Computed values

Q: What does r2SCAN+U shifted to the HSE06 gap give for tetragonal cerium tantalate (CeTaO4) in I4_1/a?
A: The photon energy at which the direct absorption coefficient reaches 1 μm⁻¹ is 3.93 eV, the calculated absorption onset energy minus bandgap is 0.13 eV, the photon energy at which the direct absorption coefficient reaches 10 μm⁻¹ is 7.35 eV, the optical absorption coefficient for vertical transitions at a wavelength of 589 nm is 0.00 per μm and the limiting efficiency of a 0.5-micrometre-thick solar cell based on the direct absorption spectrum is 0.1 %.